| Compound | Symmetry | System | Theory | Remark | Result |
|---|---|---|---|---|---|
| CoZrSi3 | Cmmm, orthorhombic | neutral point defect V_{Co}, 50-atom host supercell, chemical potentials taken from the elemental phases | SevenNet-l3i5 (machine-learned potential) | - | formation energy 1.39 eV |
| V3SrO8(110) | C2/m, monoclinic | 9.3 Å thick film | SOGGA | - | magnetic moment 0.08 μB per atom |
| IrTiGe | P63/mmc, hexagonal | - | r²SCAN | - | density of states within about 0.4 eV of the Fermi level 0.584 states/eV per atom |
| Hg4CdS5(010) | Cm, monoclinic | 6.2 Å thick film | HSE | - | mean distance to the nearest neighbour 2.491 Å; distance between the film's outermost nuclei 4.445 Å; shortest distance between two atoms 2.453 Å |
| SnAgPt6 | P4/mmm, tetragonal | point defect Mg_{Ag}, sublattice concentration 1/4 | HSEsol | - | density of states within about 0.4 eV of the Fermi level 0.624 states/eV per atom |
| Ag2CuAu | P4/mmm, tetragonal | - | AM05 | - | density of states within about 0.4 eV of the Fermi level 0.281 states/eV per atom |
| Bi2SnHg | - | (11-20)-cut slab, around 9 Å thick, {110} surface in the parent cubic setting, substitutional Cd on the outermost Hg sites | GGA-PBEsol | - | work function 4.31 eV |
| In2Ir | Fm-3m, cubic | - | v2-sregTM | - | density of states within about 0.2 eV of the Fermi level 0.497 states/eV per atom; mean Fermi velocity 8.244 10⁵ m/s |
| CaMgP2Se6 | R3 | - | r2SCAN+D3(BJ) | - | volume 25.3 Å³ per atom |
| NiCoHf2Si2 | R3m, rhombohedral | point defect Ge_{Si} (next to 3 Co and 1 Ni), sublattice concentration 1/8 | r²SCAN | - | lattice constant a 4.083 Å; lattice constant c 19.95 Å; mean distance from the doped site to its 4 nearest neighbours 2.531 Å; change in volume per atom 0.499 % |
| Ga3AlAg4S8 | C2, monoclinic | - | r²SCAN | - | hole mass (harmonic mean over directions) 0.626 m_e; energy of mixing from AgGaS2 and AgAlS2 in the I-42d structure 0.702 meV/atom |
| Hg6CdBeSe8 | P-42m, tetragonal | neutral point defect V_{Se} (next to 1 Cd and 3 Hg), 32-atom host supercell | HSE | - | theoretical widest gap near the Fermi level 1.106 eV; theoretical gap between filled and empty levels 1.106 eV |
| Sr2PtNiO6 | R-3 | (11-20) surface, 8.3 Å film | r²SCAN | - | work function 5.81 eV |
| Mn3Ta2Ge | R-3m, rhombohedral | neutral point defect V_{Mn}, 24-atom host supercell | MGGAC | - | density of states within about 0.4 eV of the Fermi level 0.815 states/eV per atom; spin polarisation near the Fermi level 3.87 %; net spin moment of the cell 20.02 μB; largest spin moment on one atom 2.772 μB |
| K2PtSb2 | Cmcm | (100) surface, 6.9 Å film | r²SCAN | - | ionization energy 2.67 eV |
| Si8C2Sn5Ge | Amm2, orthorhombic | - | PET-OMAD-S (machine-learned potential) | doubtful: the cell and its end members may not have kept one structure | energy of mixing from Si4CGe3 and Si4CSn3 in the Pmm2 structure 24.43 meV/atom |